Relaxed structures from a DFT study of interstitial N at the Si core of the 90° Shockley partial in SiC (F-43m)

They can include metastable forms and reference structures, such as a clean host or a free molecule. Learned potentials proposed many of the starting structures, and made any amorphous part.

The defect in the dipole's cell (C288NSi288, charge +1), relaxed in r2SCAN:
577
Lattice="15.0888 -15.1411 0.0158 16.9147 15.1411 -0.0209 0 0 12.3218" pbc="T T T"
Si 19.163 -9.782 0.014
C 8.441 -7.865 0.018
C 19.148 -7.902 0.013
Si 15.613 -7.261 0.006
Si 20.912 -7.275 0.009
Si 10.239 -7.224 0.008
C 15.649 -5.369 0.006
C 20.929 -5.399 0.011
Si 22.697 -4.794 0.024
Si 6.585 -4.694 0.007
Si 12.093 -4.707 0.004
Si 17.439 -4.747 0.005
C 17.546 -2.855 0.001
C 22.749 -2.908 0.025
C 27.829 -2.916 0.004
C 6.494 -2.808 0.006
Si 14.053 -2.196 0
C 14.314 -0.312 0.003
C 16.296 2.21 -0.002
C 27.267 2.163 0.002
Si 18.096 2.84 -0.006
Si 12.851 2.906 0
C 18.161 4.731 0
C 23.553 4.689 0.027
C 12.878 4.768 0.007
Si 25.353 5.341 0.004
Si 14.64 5.38 0.003
Si 19.956 5.353 0.003
C 9.34 7.24 -0.002
C 14.632 7.254 0.005
C 19.963 7.25 0
Si 11.103 7.854 0.019
Si 16.394 7.883 -0.002
Si 21.75 7.887 0.003
C 11.073 9.714 0.046
C 16.341 9.768 -0.009
C 21.714 9.788 -0.007
Si 12.816 10.356 0.003
Si 18.098 10.4 -0.016
Si 10.944 0.511 0.132
Si 23.549 2.76 0.063
Si 24.516 -2.324 0.169
C 25.051 -0.499 0.602
Si 8.853 0.546 1.167
C 26.583 -0.491 1.313
C 13.051 -12.933 1.542
Si 14.814 -12.298 1.545
C 14.742 -10.409 1.546
Si 11.133 -9.796 1.55
Si 16.511 -9.782 1.547
C 11.131 -7.874 1.547
C 16.496 -7.895 1.546
C 21.781 -7.913 1.547
Si 12.933 -7.25 1.547
Si 18.269 -7.272 1.548
C 18.297 -5.387 1.546
C 12.97 -5.346 1.548
Si 20.07 -4.767 1.548
Si 14.78 -4.732 1.546
Si 9.367 -4.621 1.528
C 3.673 -2.858 1.504
C 20.152 -2.881 1.541
C 14.892 -2.837 1.547
C 9.448 -2.668 1.471
Si 5.402 -2.214 1.472
Si 16.711 -2.21 1.539
Si 11.381 -2.133 1.522
C 22.173 -0.386 1.489
C 5.189 -0.334 1.503
C 16.954 -0.322 1.525
Si 3.409 0.319 1.525
Si 18.777 0.307 1.497
Si 30.159 0.312 1.505
C 3.273 2.204 1.53
C 13.675 2.231 1.543
C 18.975 2.197 1.528
C 8.502 2.338 1.459
Si 26.27 2.734 1.549
Si 5.03 2.807 1.527
Si 20.806 2.805 1.532
Si 15.452 2.854 1.54
Si 10.245 2.975 1.521
C 15.506 4.738 1.543
C 20.853 4.711 1.541
C 26.246 4.676 1.537
C 10.237 4.81 1.54
Si 6.71 5.366 1.521
Si 12.006 5.395 1.546
Si 17.283 5.365 1.54
C 17.282 7.251 1.539
C 22.666 7.264 1.548
Si 13.747 7.877 1.547
Si 19.057 7.878 1.537
C 13.7 9.75 1.547
C 19.002 9.765 1.53
Si 15.445 10.393 1.533
Si 20.767 10.406 1.521
C 15.342 12.278 1.518
Si 17.073 12.925 1.512
C 16.87 14.818 1.508
C 20.058 -10.441 1.551
Si 23.546 -7.303 1.553
Si 7.543 -7.211 1.561
C 23.537 -5.455 1.56
C 7.541 -5.26 1.553
Si 25.284 -4.84 1.624
Si 21.924 -2.278 1.554
Si 26.953 -2.328 1.552
C 11.789 -0.272 1.587
Si 13.54 0.344 1.557
Si 22.659 5.336 1.566
C 11.989 7.25 1.557
C 25.254 -2.997 1.713
C 24.387 2.111 1.654
Si 23.92 0.233 1.868
Si 8.829 -1.872 3.035
C 29.266 -0.335 3.006
C 9.229 -0.075 2.982
Si 21.347 0.267 3.019
Si 27.393 0.268 2.96
Si 7.633 2.88 3.017
C 15.718 -12.934 3.083
Si 17.472 -12.302 3.084
C 12.052 -10.417 3.086
C 17.403 -10.42 3.084
Si 13.837 -9.782 3.085
Si 19.164 -9.8 3.081
C 8.443 -7.867 3.094
C 13.826 -7.886 3.085
C 19.141 -7.921 3.084
Si 15.612 -7.263 3.085
Si 20.9 -7.295 3.084
Si 10.238 -7.218 3.083
C 15.65 -5.371 3.085
C 20.905 -5.435 3.087
C 10.261 -5.281 3.073
Si 22.667 -4.854 3.093
Si 12.091 -4.695 3.087
Si 17.438 -4.747 3.084
Si 6.603 -4.614 3.088
C 22.673 -3.027 3.09
C 17.543 -2.857 3.081
C 27.832 -2.903 3.1
C 12.19 -2.79 3.097
C 6.237 -2.678 3.082
Si 2.797 -2.22 3.078
Si 14.05 -2.187 3.091
Si 19.332 -2.231 3.078
N 7.165 -1.504 3.053
C 2.6 -0.327 3.075
C 14.326 -0.302 3.11
C 19.555 -0.341 3.057
Si 6.027 0.105 3.07
Si 0.802 0.315 3.064
Si 16.133 0.324 3.085
Si 10.998 0.456 3.093
C 5.952 2.11 3.061
C 16.306 2.212 3.079
C 21.667 2.157 3.095
C 27.243 2.168 3.062
C 11.081 2.311 3.07
Si 18.105 2.84 3.073
Si 29.031 2.823 3.056
Si 12.847 2.896 3.08
C 7.597 4.744 3.058
C 18.168 4.733 3.078
C 23.55 4.689 3.126
C 12.871 4.762 3.087
Si 25.354 5.338 3.084
Si 9.352 5.394 3.076
Si 14.639 5.376 3.083
Si 19.962 5.356 3.081
C 9.336 7.243 3.085
C 14.629 7.251 3.085
C 19.97 7.261 3.078
Si 11.105 7.848 3.103
Si 16.392 7.881 3.079
Si 21.76 7.908 3.082
C 11.081 9.698 3.129
C 16.338 9.765 3.074
C 21.724 9.835 3.071
Si 12.815 10.359 3.093
Si 18.095 10.395 3.069
C 17.973 12.283 3.059
Si 14.445 12.917 3.052
Si 23.538 2.762 3.183
Si 24.352 -2.35 3.265
C 23.843 -0.515 3.73
C 22.307 -0.506 4.405
C 26.727 -0.378 4.545
C 13.038 -12.936 4.618
Si 14.81 -12.303 4.621
C 14.738 -10.412 4.625
C 20.06 -10.438 4.609
Si 11.151 -9.774 4.626
Si 16.51 -9.785 4.622
C 11.141 -7.862 4.621
C 16.493 -7.898 4.624
C 21.783 -7.906 4.622
Si 18.266 -7.276 4.62
Si 23.546 -7.291 4.64
Si 7.542 -7.215 4.63
Si 12.938 -7.245 4.624
C 18.292 -5.394 4.624
C 23.54 -5.437 4.646
C 7.542 -5.267 4.62
C 12.976 -5.346 4.623
Si 20.063 -4.78 4.624
Si 14.783 -4.732 4.625
Si 9.367 -4.634 4.612
C 20.138 -2.904 4.621
C 14.898 -2.841 4.627
C 9.442 -2.685 4.62
Si 21.906 -2.334 4.612
Si 26.948 -2.271 4.63
Si 16.713 -2.21 4.623
C 16.955 -0.323 4.624
Si 3.42 0.32 4.617
Si 18.757 0.311 4.604
Si 30.14 0.31 4.566
Si 8.556 0.548 4.563
C 3.28 2.205 4.603
C 13.668 2.235 4.627
C 18.963 2.202 4.618
C 8.499 2.338 4.608
Si 5.035 2.811 4.593
Si 20.787 2.819 4.621
Si 26.34 2.813 4.634
Si 15.453 2.853 4.621
Si 10.265 2.956 4.616
C 15.506 4.738 4.623
C 20.846 4.722 4.626
C 26.281 4.72 4.619
C 10.235 4.795 4.618
Si 22.652 5.347 4.646
Si 6.711 5.372 4.596
Si 12.007 5.39 4.63
Si 17.285 5.364 4.62
C 11.989 7.246 4.641
C 17.284 7.251 4.619
C 22.663 7.271 4.626
Si 13.748 7.874 4.628
Si 19.059 7.878 4.618
C 13.704 9.744 4.628
C 19.005 9.765 4.612
Si 15.446 10.396 4.614
Si 20.77 10.405 4.617
C 15.343 12.285 4.601
Si 17.076 12.927 4.601
C 16.873 14.82 4.578
Si 25.294 -4.828 4.684
C 25.269 -2.977 4.738
C 3.677 -2.86 4.656
Si 5.401 -2.211 4.691
Si 11.346 -2.137 4.659
C 5.189 -0.331 4.659
C 11.646 -0.244 4.686
Si 13.495 0.354 4.653
C 24.56 2.146 4.738
Si 24.984 0.261 4.951
C 7.826 -0.29 6.033
Si 21.52 0.257 6.048
Si 19.165 -9.782 6.148
C 10.268 -5.309 6.145
Si 8.31 -2.149 6.088
C 19.643 -0.345 6.103
C 29.35 -0.337 6.121
Si 27.559 0.267 6.078
C 5.904 2.231 6.147
C 21.698 2.157 6.137
Si 29.043 2.834 6.15
Si 7.605 2.945 6.14
C 7.591 4.787 6.141
Si 14.451 12.909 6.142
C 15.718 -12.93 6.16
Si 17.472 -12.298 6.159
C 12.056 -10.409 6.168
C 17.406 -10.414 6.159
Si 13.84 -9.778 6.167
C 8.441 -7.867 6.172
C 13.826 -7.882 6.166
C 19.148 -7.902 6.155
Si 15.613 -7.261 6.165
Si 20.911 -7.272 6.161
Si 10.24 -7.228 6.16
C 15.649 -5.369 6.167
C 20.928 -5.397 6.167
Si 22.697 -4.793 6.184
Si 6.589 -4.697 6.168
Si 12.094 -4.71 6.162
Si 17.439 -4.747 6.164
C 17.546 -2.855 6.163
C 22.749 -2.907 6.184
C 27.83 -2.915 6.167
C 6.503 -2.807 6.151
C 12.213 -2.813 6.169
Si 2.808 -2.207 6.188
Si 14.054 -2.196 6.169
Si 19.344 -2.229 6.154
C 2.618 -0.315 6.174
C 14.319 -0.311 6.173
Si 0.804 0.319 6.152
Si 6.053 0.348 6.156
Si 16.118 0.322 6.158
C 16.298 2.211 6.163
C 27.268 2.163 6.163
C 11.105 2.368 6.168
Si 18.097 2.841 6.157
Si 23.549 2.76 6.224
Si 12.86 2.913 6.169
C 18.162 4.732 6.162
C 23.553 4.689 6.186
C 12.881 4.774 6.17
Si 25.353 5.34 6.161
Si 9.354 5.397 6.16
Si 14.644 5.384 6.166
Si 19.957 5.354 6.165
C 9.341 7.244 6.163
C 14.635 7.258 6.167
C 19.964 7.253 6.161
Si 11.104 7.857 6.184
Si 16.397 7.887 6.16
Si 21.751 7.888 6.165
C 11.074 9.716 6.209
C 16.346 9.772 6.156
C 21.717 9.791 6.152
Si 12.817 10.358 6.166
Si 18.104 10.405 6.154
C 17.981 12.294 6.155
Si 24.516 -2.324 6.329
Si 10.954 0.529 6.276
C 25.05 -0.499 6.762
Si 8.812 0.514 7.389
C 26.581 -0.49 7.473
C 9.399 -2.731 7.611
C 8.475 2.32 7.649
C 13.054 -12.931 7.701
Si 14.818 -12.297 7.703
C 14.744 -10.408 7.704
C 20.043 -10.386 7.689
Si 11.132 -9.796 7.709
Si 16.514 -9.782 7.703
C 11.129 -7.875 7.705
C 16.498 -7.895 7.703
C 21.779 -7.89 7.703
Si 12.932 -7.251 7.708
Si 18.27 -7.272 7.701
Si 23.546 -7.293 7.716
Si 7.542 -7.228 7.717
C 18.298 -5.388 7.703
C 23.538 -5.448 7.722
C 7.543 -5.294 7.704
C 12.967 -5.348 7.709
Si 20.07 -4.766 7.707
Si 9.362 -4.661 7.67
Si 14.778 -4.734 7.708
C 20.153 -2.88 7.701
C 3.804 -2.816 7.711
C 14.889 -2.84 7.713
Si 21.925 -2.277 7.715
Si 26.952 -2.326 7.713
Si 5.593 -2.151 7.725
Si 16.709 -2.213 7.703
Si 11.337 -2.15 7.687
C 22.174 -0.385 7.65
C 11.75 -0.289 7.746
C 16.952 -0.325 7.691
Si 3.475 0.336 7.711
Si 13.515 0.335 7.719
Si 18.776 0.305 7.661
Si 30.164 0.315 7.664
C 3.271 2.219 7.685
C 13.667 2.223 7.708
C 18.974 2.195 7.69
Si 26.269 2.734 7.709
Si 20.805 2.803 7.694
Si 4.993 2.889 7.675
Si 15.446 2.851 7.705
Si 10.227 2.96 7.701
C 15.505 4.737 7.705
C 20.852 4.709 7.703
C 26.245 4.676 7.696
C 10.231 4.801 7.706
Si 22.658 5.331 7.726
Si 6.703 5.398 7.678
Si 12.001 5.388 7.71
Si 17.284 5.368 7.702
C 11.989 7.246 7.72
C 17.289 7.258 7.701
C 22.666 7.256 7.707
Si 13.747 7.876 7.709
Si 19.068 7.89 7.699
C 13.702 9.75 7.71
C 19.028 9.786 7.693
Si 15.448 10.396 7.697
Si 20.807 10.428 7.693
C 15.344 12.281 7.685
Si 17.076 12.929 7.685
C 16.878 14.822 7.667
Si 25.285 -4.836 7.786
C 5.337 -0.265 7.753
C 24.388 2.111 7.815
C 25.253 -2.994 7.874
Si 23.92 0.234 8.029
C 9.115 -0.279 9.081
Si 27.392 0.27 9.119
C 15.718 -12.929 9.243
Si 17.469 -12.295 9.247
C 12.052 -10.414 9.247
C 17.403 -10.413 9.245
Si 13.838 -9.782 9.245
Si 19.158 -9.776 9.242
C 13.826 -7.886 9.246
C 19.139 -7.905 9.245
Si 15.614 -7.264 9.245
Si 20.899 -7.283 9.245
Si 10.235 -7.224 9.245
C 15.65 -5.374 9.246
C 20.905 -5.426 9.248
C 10.252 -5.293 9.236
Si 17.439 -4.751 9.245
Si 12.079 -4.701 9.248
C 17.545 -2.861 9.242
C 6.635 -2.672 9.246
Si 2.845 -2.203 9.24
Si 19.333 -2.234 9.239
Si 8.594 -2.11 9.192
C 2.612 -0.312 9.23
C 19.556 -0.343 9.218
C 29.264 -0.333 9.162
Si 0.809 0.321 9.219
Si 16.119 0.32 9.246
Si 21.347 0.265 9.18
C 11.034 2.241 9.23
C 16.301 2.209 9.24
C 27.243 2.17 9.222
C 5.839 2.339 9.226
Si 18.102 2.838 9.235
Si 29.032 2.825 9.216
Si 7.59 2.948 9.193
Si 12.811 2.86 9.243
C 12.856 4.737 9.247
C 18.167 4.733 9.239
C 7.589 4.796 9.211
Si 25.354 5.334 9.245
Si 9.35 5.402 9.241
Si 14.628 5.365 9.245
Si 19.962 5.357 9.242
C 14.628 7.244 9.246
C 9.339 7.251 9.246
C 19.975 7.264 9.239
Si 16.393 7.882 9.241
Si 21.768 7.905 9.243
C 16.347 9.769 9.235
C 21.753 9.83 9.233
Si 18.109 10.405 9.231
C 18.003 12.294 9.219
Si 14.44 12.918 9.212
C 8.441 -7.877 9.255
Si 22.667 -4.849 9.255
Si 6.643 -4.641 9.251
C 22.673 -3.023 9.251
C 27.829 -2.902 9.26
C 12.162 -2.798 9.258
Si 14.032 -2.193 9.252
C 14.302 -0.309 9.27
Si 10.885 0.355 9.265
C 21.667 2.155 9.256
Si 23.538 2.76 9.344
C 23.549 4.685 9.287
Si 11.106 7.849 9.265
C 11.082 9.7 9.29
Si 12.815 10.36 9.254
Si 24.351 -2.348 9.427
Si 6.017 0.489 9.364
C 23.843 -0.514 9.891
Si 8.11 0.51 10.435
C 22.307 -0.506 10.566
C 26.727 -0.377 10.705
Si 30.135 0.311 10.72
C 8.457 2.315 10.719
Si 17.071 12.928 10.747
C 16.862 14.822 10.726
C 13.037 -12.935 10.778
Si 14.808 -12.301 10.783
C 14.739 -10.411 10.787
C 20.041 -10.384 10.794
Si 11.15 -9.773 10.79
Si 16.511 -9.784 10.787
C 11.139 -7.861 10.787
C 16.494 -7.898 10.788
C 21.781 -7.891 10.786
Si 18.267 -7.276 10.789
Si 23.547 -7.285 10.801
Si 7.541 -7.228 10.796
Si 12.937 -7.245 10.786
C 18.293 -5.394 10.789
C 23.54 -5.433 10.807
C 7.541 -5.297 10.793
C 12.972 -5.346 10.784
Si 20.064 -4.78 10.788
Si 25.294 -4.826 10.844
Si 9.356 -4.655 10.791
Si 14.781 -4.734 10.785
C 20.139 -2.905 10.784
C 3.781 -2.836 10.774
C 14.895 -2.843 10.783
C 9.387 -2.724 10.8
Si 21.907 -2.334 10.774
Si 26.946 -2.27 10.79
Si 5.553 -2.154 10.774
Si 16.71 -2.213 10.781
Si 11.296 -2.15 10.817
C 5.152 -0.293 10.811
C 16.95 -0.326 10.78
Si 3.402 0.324 10.789
Si 13.458 0.343 10.81
Si 18.754 0.309 10.763
C 3.261 2.218 10.776
C 13.656 2.223 10.784
C 18.961 2.2 10.777
Si 15.442 2.847 10.779
Si 20.785 2.818 10.781
Si 26.34 2.813 10.796
Si 4.987 2.891 10.779
Si 10.212 2.907 10.765
C 15.502 4.734 10.783
C 20.845 4.719 10.786
C 26.281 4.72 10.782
C 10.224 4.768 10.774
Si 22.651 5.343 10.808
Si 6.705 5.393 10.761
Si 11.992 5.374 10.789
Si 17.282 5.363 10.78
C 11.985 7.236 10.8
C 17.287 7.253 10.78
C 22.663 7.262 10.789
Si 13.744 7.868 10.788
Si 19.065 7.883 10.779
C 13.703 9.74 10.786
C 19.022 9.777 10.771
Si 15.445 10.395 10.772
Si 20.798 10.417 10.769
C 15.339 12.284 10.752
C 25.268 -2.975 10.899
C 11.595 -0.266 10.859
C 24.56 2.146 10.899
Si 24.985 0.261 11.112
C 7.819 -0.272 12.165
Si 21.52 0.257 12.209
Si 27.559 0.267 12.239
C 15.71 -12.931 12.325
Si 17.464 -12.297 12.33
C 12.056 -10.409 12.33
C 17.403 -10.413 12.33
Si 13.839 -9.778 12.329
C 13.826 -7.881 12.328
C 10.265 -5.301 12.324
C 12.213 -2.812 12.32
Si 2.792 -2.211 12.296
Si 19.344 -2.23 12.315
Si 8.3 -2.118 12.292
C 2.563 -0.322 12.316
C 19.643 -0.345 12.263
C 29.35 -0.337 12.28
Si 0.777 0.317 12.305
Si 6.026 0.332 12.314
Si 16.115 0.322 12.312
C 5.896 2.223 12.296
C 21.698 2.157 12.298
C 11.099 2.353 12.315
Si 29.042 2.834 12.311
Si 7.604 2.929 12.266
C 7.588 4.779 12.293
Si 9.352 5.39 12.31
C 17.969 12.287 12.283
Si 14.45 12.908 12.297
